compound	theory	remark	electron barrier height [eV]	hole barrier height [eV]
Fm-3m Pb(110) on Fm-3m CoO(100)	r²SCAN+rVV10 with HSE06 band edges	this method failed a lab check: a barrier's change between two metals on one substrate	2.04	1.57
ScAl3(100) [Pm-3m] on AgIn5Se8(001) [P-42m]	r²SCAN+rVV10 with HSE06 band edges	this method failed a lab check: a barrier's change between two metals on one substrate	0.355	0.826